As3GaIn3P [#6], under biaxial strain of -2.4% in the (100) plane / PET-MAD-S 1.6+D3(BJ) (machine-learned potential) / volume 25 Å³ per atom